DFT results

Calculations on an O atom (bonded to 3 Ga; 2.66 Å from the defect) at interstitial H (charge +1; as a hydroxyl; nearest metals Ga at 2.3 Å, Ga at 2.6 Å, In at 2.8 Å, In at 3.1 Å and In at 3.1 Å) in amorphous InGaZnO4 quenched at 3 K/ps with HSE06 on r2SCAN geometries (remark: such values missed their lab check; a learned potential made the glass) yield a ¹⁷O quadrupole coupling C_Q (eQV_zz/h) of 5.70 MHz. Calculations on Ti(NH3)Cp2 adsorbed on N/Ti-terminated TiN(100) with rev-vdW-DF2 yield a d(Ti–N) in the adsorbate of 2.28 Å. With r2SCAN+rVV10, we obtain for tetragonal (P42/nmc) ZrO2 doped with 3.12 at.% Te (cation basis) (cell and ions relaxed to zero stress, single Zr31TeO64 SQS cell) (remark: not checked against measurements) a shortest cell edge in the pseudocubic setting of 5.093 Å, a bpc (apc ≤ bpc ≤ cpc) of 5.093 Å and a longest edge of the pseudocubic cell of 5.213 Å. With LAK on r2SCAN geometries, we obtain for the metal with the most spin at an O vacancy (charge +1) in amorphous mixed oxide of indium, gallium and zinc in the atomic proportions 1:2:1 (remark: not checked against measurements; a learned potential made the glass; the isotropic part lacks core polarization; such forms are almost never the stable ones; some sites may ionize in a larger cell) an isotropic ¹¹⁵In hyperfine coupling (mean over 8 sites where that is In) of 4572 MHz, a minimum isotropic ¹¹⁵In hyperfine coupling constant among 8 sites where that atom is In of 1390 MHz, an isotropic hyperfine coupling constant (hfcc) of indium-115, maximum for the 8 sites in which that atom is indium of 7212 MHz and a scatter (1σ) of the isotropic ¹¹⁵In hyperfine coupling (over 8 sites where that is In) of 1910 MHz. Calculations on interstitial Ti in 4H-SiC (P63mc) (4H polytype, charge 0, spin 1, about Cs symmetry, nucleus: Si with 4 C at 1.80 to 1.98 Å and 1 Ti at 2.20 Å, 2.2 Å from the atom with the most spin) with PBEsol on HSE06 geometries (remark: the ground state is unsure) yield a N↑ − N↓ in the atom's Voronoi cell of 0.033 electrons. With PBE0-D3(BJ)/SMD//B3LYP-D4, we obtain for F⁻ attack on the germanium model cluster Ge(GeH3)3-GeH3 with Ge–Ge bond rupture in aqueous solution (3 extra explicit H2O, [etchant] = 1 M, direct route, no adduct) (remark: this method missed its lab check; the change with temperature is unreliable; ωB97M-V's barriers for Ge and SiGe are far above those from measured etch rates) a base-10 logarithm of the per-bond Eyring rate in s⁻¹ at 80 °C and an etchant concentration of 1 mol L⁻¹ of -15.0. With LDA on r2SCAN+rVV10 geometries, we obtain for an (110)-oriented 180° domain boundary in polar orthorhombic Hf0.5Zr0.5O2, space group Pca2_1 (with the tetragonal pattern kept and the polar layers shifted by half a cell, cations ordered in planes that alternate along a) (remark: not checked against measurements) a DW energy of 415.8 mJ/m² and a coherent domain-wall motion barrier per step, with O kept in its cation tetrahedron of 31.1 mJ/m². With LDA, we obtain for t-phase Hf0.5Zr0.5O2 (P42/nmc) with 3.12% Cd (cation-site basis) and 1.56% compensating O vacancies (O-site basis) (cell and ions relaxed to zero stress, single Zr16Hf15CdO63 SQS cell) (remark: not checked against measurements) a mean optical dielectric constant of 5.39. With DD-PBE0, we obtain for an O vacancy in amorphous In-Ga-Zn oxide (In:Ga:Zn = 1:1:4) (Fermi level at the conduction band minimum, against ½O2) (remark: a learned potential made the glass; not checked against measurements) a standard deviation of the formation energy over sites, charge state +2 of 0.65 eV. With PBEsol on r2SCAN+rVV10 geometries, we obtain for TiO2 (rutile phase, 8-f.u. supercell, 1 Ti replaced with Si) (C2/m film in (001) orientation, epitaxial strain η = 0%, ideal rutile axes labeled so that a ≤ b) (remark: not checked against measurements) a site-averaged aa component of the O Born effective charge tensor of -2.87 e, a bb component of the Born effective charge tensor averaged over O sites of -2.87 e and an average c-axis Born charge of oxygen of -3.49 e. Calculations on a Sc dopant on an In site (Sc_In) in cubic In2O3 (1 × 10²⁰ cm⁻³ neutral defects on C2 indium sites) with r2SCAN + T-matrix and Boltzmann transport (remark: this method missed its lab check) yield a mean rate of pure mass-difference scattering of phonons by defects at 0.5 THz of 0.0057 ns⁻¹, a mean rate of pure mass-difference scattering of phonons by defects at 1 THz of 0.086 ns⁻¹, a mean rate of pure mass-difference scattering of phonons by defects at 1.5 THz of 0.42 ns⁻¹, a mean rate of pure mass-difference scattering of phonons by defects at 2 THz of 1.3 ns⁻¹, a mean rate of pure mass-difference scattering of phonons by defects at 3 THz of 6.8 ns⁻¹ and a mean rate of pure mass-difference scattering of phonons by defects at 4 THz of 26 ns⁻¹. Calculations on the V_Ru–Cl complex in AlRu (Pm-3m) (Cl with 8 Al and 3 Ru neighbors) with r²SCAN (remark: rough, from a coarse k-mesh) yield a relaxation volume ΔV_rel of 7.9 Å3. Calculations on the reactant complex of the gas-phase reaction Ru(tmm)(CO)2 + C6H5OH → RuH(OC6H5)(tmm)(CO)2 (singlet; second reactant: a molecular model of a phenolic hydroxyl; surface modeled: an oxidised carbon mask, or a resist; tmm: trimethylenemethane) with ωB97M-V//ωB97X-D3(BJ) (remark: not checked against measurements) yield a H(298 K) − ΣH(free reactants, 298 K) of -84.1 kJ mol⁻¹. With r2SCAN+rVV10//rev-vdW-DF2, we obtain for COH* dissociation into OH* and C* on the Al/Ni-terminated NiAl(110) surface (remark: not checked against measurements) a ΔE of reaction with adsorbates at infinite separation of -1.06 eV. Calculations on Si-O bond breaking by HF(aq) plus H3O⁺(aq) in SiO2 modeled as a Si(OH)3-OSi(OH)3 cluster (3 extra explicit H2O, [preassociated etchant] = 1 M, associative mechanism) with ωB97M-V/C-PCM//B3LYP-D4 (remark: this method missed its lab check; the change with temperature is unreliable) yield a per-bond log10 TST rate (rate in s⁻¹) for 1 M preassociated etchant at T = 80 °C of 2.9. With harmonic transition-state theory on optB88-vdW//rev-vdW-DF2, we obtain for the reaction C2H5* → C2H4* + H* on Ru(10-15) (remark: the same calculation in rev-vdW-DF2 missed its lab check on barriers) a log10 k_fwd (s⁻¹) at 200 °C of 12.6, a log10 k_fwd (s⁻¹) at 300 °C of 12.7, a log10 k_fwd (s⁻¹) at 400 °C of 12.8 and a log10 of the reverse rate constant in s⁻¹ at 300 °C, per site at unit coverages of 7.3. With r2SCAN+rVV10, we obtain for N,N'-diisopropyl-N'',N''-dimethylguanidine adsorbed on bare Cu(111) (undissociated, 0.67 molecules/nm²) (remark: this method missed its lab check) an adsorption energy, defined as E(adsorbate/surface) − E(surface) − E(free adsorbate) of -1.44 eV. Calculations on the gas-phase dissociation SnH3(NMe2)⁻ → SnH3 + NMe2⁻ with ωB97M-V//ωB97X-D3(BJ) (remark: not checked against measurements; the ion is at best metastable) yield a reaction energy for dissociation at 0 K of 1.84 eV. Calculations on the etch step (*Ge)(*Si)(*SiH)SiH + H2O2(g) → (*Si)(*SiH)SiH(OH) + *Ge(OH) (H2O2 breaking the Si-Ge back bond; Ge in place of one of the site's Si neighbours) on (2×1)-reconstructed Si(100) carrying one H on every dimer atom (1.18 nm² slab cell) with r2SCAN+rVV10 yield a d(Si–O) of the new bond in the product of 1.68 Å and a d(Ge–O) of the new bond in the product of 1.90 Å. With HSE06 ΔSCF on r2SCAN geometries, we obtain for a defect pair of a F dopant on an O site and the H interstitial (F_O–H_i) in cubic Y2O3 (charge 0, atom: Y with 1 H at 2.18 Å, 5 O at 2.22 to 2.36 Å and 1 F at 2.55 Å, 2.2 Å from the defect) (remark: such values missed their lab check, which had only other elements) an Y 3d XPS chemical shift vs. the equivalent site in the defect-free crystal of 0.01 eV and an Y 3d BE shift referenced to the mean over Y sites in the pristine host of -0.02 eV. Calculations on the reaction O-H* + Ru(tmm)(CO)3 → O-Ru(CO)3(tmm·H)* (Ru(tmm)(CO)3 = tricarbonyl(trimethylenemethane)ruthenium) at a full inhibitor layer of butylphosphonic acid (bound by BuPO3H2 + OH* → PC4H10O3* + H2O; 3.3 per nm²), less one molecule per cell, on amorphous HfO2 with 6.7 OH/nm² (in-plane cell area 1.19 nm²) with ωB97M-V//r2SCAN+rVV10 (remark: not checked against measurements; from a constrained structure, not a true saddle; one patch of a glass that a learned potential made; the true top may be higher) yield an ETS − E(separated reactants) of 0.48 eV, an activation barrier relative to the adsorbed state of 1.25 eV and a change in transition-state energy due to the inhibitor (inhibited − uninhibited, most favorable site on each) of -0.07 eV. With GGA-PBEsol, we obtain for the TiO2 (rutile) (221)[1-10] STGB (remark: not checked against measurements; may depend on the cell's size) an excess energy of the grain boundary per unit area of 0.936 J m-2. Calculations on AlTi3C2 MAX phase (single-crystalline, specularity parameter p = 0, average over crystal orientations) with r2SCAN + a Boltzmann size-effect model (remark: not checked against measurements; its bulk resistivity comes from a calculation that missed its lab check) yield a 295 K resistivity of a square nanowire, 5 nm × 5 nm cross-section of 102 micro-ohm cm, a 295 K resistivity of a square nanowire, 10 nm × 10 nm cross-section of 65.9 micro-ohm cm, a 295 K resistivity of a square nanowire, 20 nm × 20 nm cross-section of 47.3 micro-ohm cm and a 295 K resistivity of a square nanowire, 50 nm × 50 nm cross-section of 36.4 micro-ohm cm. With B2GP-PLYP-D3(BJ)//ωB97X-D3(BJ), we obtain for gaseous Sr(C5Me5) (name: (pentamethylcyclopentadienyl)strontium) (remark: not checked against measurements) a vertical IE of 4.74 eV, a first adiabatic ionization energy of 4.67 eV, an electron affinity (vertical) of 0.67 eV, an EA (adiabatic) of 0.75 eV and a VDE (anion) of 0.78 eV. With HSE06-D3(BJ)//r2SCAN+rVV10 with a ωB97M-V cluster correction, we obtain for the etch step (*O)3SiF + COF2(g) → (*O)2SiF2 + *OCOF (COF2 breaking the Si-O back bond) on (101)-oriented SiO2 in the alpha-cristobalite phase with 4.9 surface F atoms per nm² (A_cell = 1.63 nm²) (remark: not checked against measurements) a pre-reaction adsorption energy (negative = favorable) of -0.25 eV and a reaction energy ΔEr (product relative to isolated reactants) of 0.30 eV. With ωB97M-V//r2SCAN+rVV10, we obtain for EtSH adsorbed on bare β-Ga2O3(010) (undissociated, 0.73 molecules/nm²) (remark: not checked against measurements; the surface is metastable, as it has a lower form; at best metastable, as a reacted form is lower in r2SCAN+rVV10) an adsorption energy, defined as E(adsorbate/surface) − E(surface) − E(free adsorbate) of -1.60 eV. With LAK ΔSCF on r2SCAN geometries, we obtain for an O atom (neighbours In at 2.13 Å (which has 6 O), In at 2.16 Å (6 O), In at 2.17 Å (6 O), In at 2.35 Å (6 O); 2.87 Å from the defect) at interstitial H (charge -1; as H on metal; nearest metals In at 1.8 Å, In at 2.2 Å, In at 2.5 Å, In at 3.0 Å and In at 3.2 Å) in amorphous In-Ga oxide (In:Ga = 2:1) (remark: not checked against measurements; a learned potential made the glass; usually not the lowest form at this charge; includes a lasting rearrangement of the glass; without the cell's charged background, about 0.2 eV higher per unit of positive charge) a ΔBE(O 1s) relative to the O mean in the defect-free film of -0.02 eV. Calculations on oxygen interstitial near the heterointerface of an amorphous Al2O3 film on amorphous InGaZnO4 (0.8 Å into the amorphous InGaZnO4 from interface 1, bonded to 1 O at charge +2, bonded to 1 Al + 1 Ga + 1 Zn at charge -2) with r²SCAN (remark: one site in one model; a metastable level in HSE06; the glass itself may hold the carrier; the same calculation in HSE06 missed its lab check) yield a +1/0 trap level above the valence band edge of amorphous InGaZnO4 of 0.72 eV. Calculations on Cl–H bond scission of HCl* to Cl* + H* over the Al/Rh termination of RhAl(110) with optB88-vdW//rev-vdW-DF2 (remark: the same calculation in rev-vdW-DF2 missed its lab check) yield an activation energy (Ea) relative to the adsorbed reactant state of 0.12 eV and a transition-state energy relative to the gas-phase reactant of -0.17 eV. Calculations on an isolated pair of neutral Sc and Rb atoms (lowest electronic state found) with scalar-relativistic r2SCAN yield an E_HOMO at R = 0.6 Å of -3.40 eV, an E_HOMO at R = 0.7 Å of -3.50 eV, an E_HOMO at R = 0.8 Å of -3.48 eV, an E_HOMO at R = 0.9 Å of -4.46 eV, an E_HOMO at R = 1 Å of -3.84 eV and an E_HOMO at R = 1.1 Å of -3.83 eV. Calculations on the reaction Ru(tmm)(CO)3 → Ru(tmm)(CO)2* + CO* (Ru(tmm)(CO)3 = tricarbonyl(trimethylenemethane)ruthenium) at a full inhibitor layer of butylphosphonic acid (bound by BuPO3H2 → PC4H10O3* + ½ H2; 5.9 per nm²) on bare Mo(110) (1.54 nm² cell) with r2SCAN+rVV10 (remark: not checked against measurements; a surface atom is drawn up, over an unknown barrier; from a constrained structure, not a true saddle; its electronic state is in doubt; the inhibitors move aside, over an unknown barrier) yield an ETS − E(separated reactants) of 9.64 eV, an activation barrier relative to the adsorbed state of 10.01 eV and a change in transition-state energy due to the inhibitor (inhibited − uninhibited, most favorable site on each) of 14.99 eV. Calculations on Ce-doped polar orthorhombic ZrO2 (Pca2₁) with Ce on 6.25% of cation sites (-3% biaxially strained (111) film, disorder represented by a single Zr30Ce2O64 SQS, concerted polarization flip along the tetragonal pathway) with r²SCAN (remark: the same calculation in r2SCAN+rVV10 missed its lab check; real films switch at far lower fields) yield a forward intrinsic coercive field (maximum-slope estimate from the switching path) of 11.6 MV/cm and a homogeneous-switching coercive field from the path's steepest slope, backward of 7.5 MV/cm.